Simulation summary

Al on Ga's site with added H near the interface of amorphous SiO2 on β-Ga2O3(-201), β-Ga₂O₃, 2.5 Å from interface 1 by DFT (r2SCAN) (remark: one site in one model; not checked against measurements) -> binding energy (positive if bound) relative to interstitial H 5.2 Å into the β-Ga2O3 (Fermi level at mid-gap of β-Ga2O3) 0.12 eV, binding energy (positive if bound) relative to interstitial H 5.2 Å into the β-Ga2O3 (Fermi level at the CBM of β-Ga2O3) 0.12 eV